Crystal, Symmetry, Case, Functional, Result
Al₂NP, P3m1, at 3 GPa, HSEsol, calculated smallest direct gap 0.202 eV
La₄Ti₃O₁₂, R-3, -1.5% biaxial strain in the (0001) plane, PBEsol, strain normal to the (0001) plane 1.279 %
TaPtTe4, C2/m, at 4 GPa, LDA, volume 24.3 Å³ per atom
TaNbP2, Imm2, -, MACE-MPA-0+D3(BJ) (machine-learned potential), volume 15.0 Å³ per atom
GeC5, P3m1, -1.2% biaxial strain in the (0001) plane, GFN1-xTB (tight binding), mean electron mass 0.79 electron masses
InGaAlAs₃, Cm, -, r2SCAN, calculated smallest direct gap 1.038 eV
CdSnO₂, P4/nmm, -, rev-vdW-DF2, volume 16.4 Å³ per atom
RbAgO, I4/mmm, -1% biaxial strain in the (001) plane, HSE06@PBE, calculated smallest direct gap 3.022 eV